First-principles data

ωB97X-D3(BJ) run on gaseous CoOBr⁻, quartet, anion of: bromooxocobalt finished: Co-O distance = 1.660 Å, Co-Br distance = 2.341 Å, Br-Co-O angle = 180 degrees
PBE0-D3(BJ)//ωB97X-D3(BJ) run on gas-phase insertion WH2Cp2 + SiH2 → WH(SiH3)Cp2 (remark: the same calculation in ωB97M-V missed its lab check on activation energies) finished: activation enthalpy at 298 K (from separated reactants, singlet path) = -98.0 kJ/mol